Computed values

Compound; Symmetry; System; Functional; Remark; Result
fully strained (unrelaxed in-plane) epitaxial Os layer on Pd(111); -; -; r2SCAN+rVV10; -; ε_∥ vs. own hcp (0001) (+ tensile, − compressive) 0.7 %
gas-phase reaction MoCl5(OiPr) → MoCl5 + OiPr; -; -; a collision-limit estimate on ωB97M(2)//PBE0-D3(BJ); not checked against measurements; "upper bound on log10(k∞/s⁻¹) at 200 °C -4.7; upper bound on log10(k∞/s⁻¹) at 300 °C -0.4; upper bound on log10(k∞/s⁻¹) at 400 °C 2.6"
diamond cubic Si; Fd-3m, No. 227; Ir in an interstitial position, spin-polarized, total moment 0 μB at charge state +1 and 1 μB at charge state 0; HSE06; the spin is unsure; "configuration coordinate displacement ΔQ for the +1/0 transition 2.13 amu^½ Å; largest shift in atomic position between the relaxed +1 and 0 charge states 0.12 angstrom"
Mg,O-codoped wurtzite AlN with 4.17% of the cation sites occupied by Mg and 4.17% of the anion sites by O; -; fully relaxed, one Al46Mg2N46O2 SQS, uniform switching through the layered hexagonal (P6_3/mmc) structure; LDA; not checked against measurements; "polarisation switching barrier 169.8 meV per formula unit; end-point energy difference of the switching path (final minus initial) at fixed dopant arrangement -0.1 meV per formula unit"
gas-phase reaction CH3CH2SH + Si(OCH3)(OSiH3)3 → Si(OH)(OSiH3)3 + CH3CH2SCH3; -; "second reactant: a molecular model of a methoxy group; surface modeled: silica"; ωB97X-D3(BJ); -; "H–S bond distance (reacting bond, first reactant) 1.34 angstrom; first-reactant Mayer bond order for the H–S bond that undergoes reaction 0.97; R_C–O (reacting bond in reactant 2) 1.42 angstrom; Mayer bond order of the reacting C-O bond in the second reactant 0.87; Hirshfeld charge on C in the second reactant -0.02 e"
β-ZrF4(-111) slab; -; reaction Zr* + 4 F* + 4 SiCl4(g) → Zr vacancy + ZrCl4(g) + 4 SiFCl3(g) at a top Zr atom (originally bonded to 6 F), A = 1.80 nm² per surface cell; rev-vdW-DF2//r2SCAN+rVV10; r2SCAN+rVV10 missed its lab check on which materials etch; overall reaction energy per atom removed 0.99 eV
two-atom system of uncharged Nb and Cd in free space; -; lowest-energy state found, with respect to the isolated atoms; scalar-relativistic ωB97M-V; not checked against measurements; "interatomic potential at 1.3 Å 62.46 eV; interatomic potential at 1.4 Å 42.33 eV; interatomic potential at 1.5 Å 28.86 eV; interatomic potential at 1.6 Å 19.77 eV; interatomic potential at 1.8 Å 9.239 eV; interatomic potential at 2 Å 4.108 eV"
β-Si3N4(0001) with 6.0 NH2 and 6.0 NH per nm²; -; reaction N-H* + AlCl3 → N-AlCl2* + HCl (first ligand exchange), 1.50 nm² cell; r2SCAN+rVV10; "this method missed its lab check on barriers; the saddle may be that of another motion"; "activation energy from the adsorbed state 1.41 eV; ΔE_TS with reactants at infinite separation as reference -0.98 eV; reverse barrier from an intermediate 0.26 eV; energetic span δE, max(E_j − E_i) with state j after state i, desorption included 1.78 eV"